Task: estimate the GGA-PBEsol result for GeSiTa2Zr2 (#63) (remark: doubtful: it relaxed to a cell whose proportions differ from the given one's by over 8%).
Answer: B_0 164 GPa

Q: What does MACE-MPA-0 (machine-learned potential) give for AgN2Pd (#194)?
A: The B_0 is 134 GPa.

Q: What does PET-MAD-S 1.6 (machine-learned potential) give for Al6As5Bi2Ga (#160)?
A: The B_0 is 59 GPa.

Q: What does MACE-MPA-0+D3(BJ) (machine-learned potential) give for CdMgS5Zn3 (#160)?
A: The B_0 is 69 GPa.

Task: estimate the PET-OMat-S (machine-learned potential) result for CdHg3Se2Te2 (#35).
Answer: B_0 36 GPa

Task: estimate the GGA-PBEsol result for ordered SnS0.6Te0.4 (#12).
Answer: B_0 51 GPa

Q: What does HSE give for Ag3PSe4 (#215)?
A: The B_0 is 45 GPa.

Task: estimate the GGA-PBEsol result for AgCdCu (#107).
Answer: B_0 112 GPa